First-principles data

O hopping along O-Si⁴⁺-O in amorphous SiO2, model C (around 60: Si-O-Si 131° and 129°) by HSE06 (CP2K, on a learned potential's structure) -> diffusion barrier 2.77 eV
Si hopping along O-Si⁴⁺-O at a Si(001)/SiO2 interface, model B (around 1: Si-O-Si 123° and 150°) at -0.1% strain by r2SCAN (VASP, on a learned potential's structure) -> diffusion barrier 0 eV